saddle point for the gas-phase Nb(CH3)3Cl2 + HCl → Nb(CH3)2Cl3 + CH4 protonolysis reaction, singlet path by ωB97X-D3(BJ) -> magnitude of the imaginary frequency 703 cm-1, total Hirshfeld charge on the first reactant's atoms 0.10 e
the transition state of the gas-phase protolysis IrF6 + HI → IrF5I + HF, quartet path, step 2 of 2 by ωB97X-D3(BJ) -> magnitude of the imaginary frequency 124 cm-1, total Hirshfeld charge on the first reactant's atoms -0.26 e, net spin population on the first reactant's atoms 2.06
transition state of the gas-phase ligand exchange NbH3Cp2 + Al(CH3)3 → NbH2(CH3)Cp2 + AlH(CH3)2, singlet path by ωB97X-D3(BJ) -> magnitude of the imaginary frequency 326 cm-1, Nb-Al distance (additional bond between the two reactants) 3.25 Å, Nb-Al Mayer bond order (additional bond between the two reactants) 0.20, total Hirshfeld charge on the first reactant's atoms 0.39 e
transition state of the gas-phase reaction CoCp(CO)2 + Si(CH3)(OSiH3)3 → Co(CH3)(CO)2 + Si(OSiH3)3(cyclo[CHCHCHCHCH]), triplet path; second reactant: a molecular model of a methyl; surface modeled: a low-k organosilicate by ωB97X-D3(BJ) -> magnitude of the imaginary frequency 131 cm-1, Co-Si distance (additional bond between the two reactants) 2.67 Å, Co-Si Mayer bond order (additional bond between the two reactants) 0.23, total Hirshfeld charge on the first reactant's atoms 0.28 e, net spin population on the first reactant's atoms 1.95
the transition state of the gas-phase reaction CoCp(CO)2 + Si(OH)(NH2)3 → Co(OSi(NH2)3)(CO)2 + CpH, singlet path; second reactant: a molecular model of a silanol on nitride; surface modeled: silicon nitride by ωB97X-D3(BJ) (remark: another of the model's groups binds in the highest saddle, which may lie too low) -> magnitude of the imaginary frequency 1360 cm-1, Co-N distance (additional bond between the two reactants) 2.02 Å, Co-N Mayer bond order (additional bond between the two reactants) 0.53, total Hirshfeld charge on the first reactant's atoms -0.17 e
transition state of the gas-phase protolysis MoOCl4 + CH3CH(CH3)OH → MoO(CH3CH(CH3)O)Cl3 + HCl, singlet path by ωB97X-D3(BJ) -> magnitude of the imaginary frequency 859 cm-1, total Hirshfeld charge on the first reactant's atoms -0.10 e
the transition state of the gas-phase oxidative addition Pt(PF3)3 + HCl → PtHCl(PF3)3, singlet path by ωB97X-D3(BJ) -> magnitude of the imaginary frequency 821 cm-1, total Hirshfeld charge on the first reactant's atoms 0.23 e
transition state for the insertion reaction SiCl(CH3)3 + SiH2 → CH3Si(CH3)2SiH2Cl in the gas phase, singlet path by ωB97X-D3(BJ) -> magnitude of the imaginary frequency 248 cm-1, total Hirshfeld charge on the first reactant's atoms 0.09 e